Crystal & Symmetry & Case & Functional & Result \\
\hline
Zr$_2$SnN & P6$_3$/mmc, no. 194 & - & r²SCAN+SOC & DOS near E$_F$ (about ±0.2 eV) 0.422 states/eV per atom \\
cubic Laves phase TaCr$_2$ & - & - & r2SCAN & wavenumber of the lowest-lying optical phonon at the Brillouin zone centre (negative if imaginary) 154.9 cm^-1 \\
RbAuS2 & Pmmm & - & PBEsol & conduction-band effective mass 0.32 m₀ \\
Ti$_3$TaSe$_6$Te$_2$ & P2/m, no. 10 & on the lattice of Hf3TaSe6Te2 & r2SCAN & DOS near E$_F$ (about ±0.4 eV) 0.531 states/eV per atom \\